DFT results

LiKS (#194), (11-20) facet, 8.3 Å thin film by DFT-HSE06 => computed smallest direct gap 3.310 eV